DFT results

Q: What does r²SCAN+rVV10 give for PCl3 adsorbed on amorphous Al2O3 with 7.2 OH per nm² (1.11 nm² cell) (remark: includes a surface proton's move; one patch of a glass that a learned potential made; the slab has a lower form)?
A: The minimum interatomic distance between P of the adsorbed molecule and O of the substrate surface is 2.01 Å, the minimum interatomic distance between Cl of the adsorbed molecule and H of the substrate surface is 2.12 Å, the minimum interatomic distance between P of the adsorbed molecule and H of the substrate surface is 2.51 Å, the maximum P-Cl bond elongation upon adsorption is 17 % and the net Bader charge of the adsorbed molecule is -0.10 e.